[r²SCAN+SOC] NbCuAl2 [P4/mmm]: D(E) averaged from about 0.4 eV below to about 0.4 eV above E_F = 0.269 states/eV per atom
[r2SCAN meta-GGA] Mg2WPd9 [P4/mmm]: D(E) averaged from about 0.4 eV below to about 0.4 eV above E_F = 0.626 states/eV per atom
[r2SCAN meta-GGA] Ta3Cr8Ga intermetallic [P3m1], neutral Cr vacancy (V_Cr) (site 2 of 4), calculated in a cell of 36 atoms: D(E) averaged from about 0.4 eV below to about 0.4 eV above E_F = 0.812 states/eV per atom
[r2SCAN meta-GGA] Zr2PtGa3 intermetallic [P6_3/mmc]: D(E) averaged from about 0.4 eV below to about 0.4 eV above E_F = 0.710 states/eV per atom